Computed values

r2SCAN+U gives Li8Mn3Sn4O15 (C2/m) a net spin moment of 0.0 μ_B/atom.